Calculated properties

compound, space group, system, method, remark, result
C4H9NO4Se, No. 7, at 4 GPa, r²SCAN+D3(BJ), -, volume per atom 8.3 Å^3/atom
Co2PdSe4, No. 2, "chemically ordered, P-1", HSE06, doubtful: it includes the strain energy of another functional's geometry, ΔHf -0.24 eV atom⁻¹
Ti6CuP2, P-62m, -, TM, -, ΔHf -0.76 eV atom⁻¹
Au5In2Sn2, No. 164, at 2 GPa, optPBE-vdW, doubtful, density of states within about 0.2 eV of the Fermi energy 0.352 states/eV per atom